1. V at the Rh Σ11 (113) symmetric tilt GB with [1-10] tilt axis (fcc), solute swapped for a Rh atom 2.3 Å from the plane of the boundary, one per 0.84 nm² of boundary area: r²SCAN (remark: this method missed its lab check) E_seg relative to a substitutional site in bulk Rh (negative if bound) 0.02 eV
2. Co at the Rh(111)/Ti(0001) coincidence interface, substitutional solute, most open Rh site, 1.00 nm² of interface per solute atom, 16:13 commensurate surface cells, in-plane rotation 13.9°, titanium strained 1.6% and 1.6%: r²SCAN (remark: not checked against measurements; an idealized interface, with no sites tried inside the Ti; a lower structure may exist) E_seg relative to a substitutional site in bulk Rh (negative if bound) 0.34 eV